Computed values

## Bi4S3 (R-3m)
r2SCAN+D3(BJ) results
density of states within about 0.4 eV of the Fermi level: 0.139 states/eV per atom

## NbMoPt6 (P-6m2)
rSCAN results
density of states within about 0.4 eV of the Fermi level: 0.620 states/eV per atom

## CsCoS2 (Immm)
AM05 results
density of states within about 0.4 eV of the Fermi level: 0.967 states/eV per atom
spin polarisation near the Fermi level: -10.21 %
largest spin moment on one atom: 0.683 μB

## YAuLi (Cm)
DFT-r2SCAN results
density of states within about 0.4 eV of the Fermi level: 0.695 states/eV per atom
highest zone-centre vibration of the computed cell: 413.6 cm⁻¹

## MgCd3Pd6Si2 (R3m)
DFT-PBEsol results
density of states within about 0.4 eV of the Fermi level: 0.282 states/eV per atom
shear modulus (Hill average): 56.94 GPa
Young's modulus (Hill average): 151.0 GPa
highest zone-centre vibration of the computed cell: 423.3 cm⁻¹
Poisson's ratio (Hill average): 0.326
longitudinal speed of sound in a polycrystal: 4.911 km/s

## Ta5W (C2/m)
DFT-PBEsol results
density of states within about 0.4 eV of the Fermi level: 1.118 states/eV per atom

## V4Pd (Fmmm)
SCAN+rVV10 results
density of states within about 0.4 eV of the Fermi level: 1.228 states/eV per atom

## CaCo2SiP (Fmm2)
rev-vdW-DF2 results
density of states within about 0.4 eV of the Fermi level: 0.657 states/eV per atom